Simulation summary

| formula | space group | theory | refractive index extrapolated to infinite wavelength | ε_∞ | optical constant n at 589 nm | static electronic birefringence | optical anisotropy Δn (589 nm) | photon energy hν at the 1 per micron onset of direct absorption [eV] |
|---|---|---|---|---|---|---|---|---|
| lead manganese rhenium oxide (Pb2MnReO6) | I4mm, No. 107 | r²SCAN+U shifted to the HSE06 gap | 2.50 | 6.26 | 2.51 | 0.055 | 0.167 | 1.97 |
| bismuth indium tin selenide (BiInSn2Se5) | Cmc21, No. 36 | r²SCAN+rVV10 shifted to the HSE06 gap | 3.63 | 13.2 | 5.15 | 0.356 | 1.213 | 1.53 |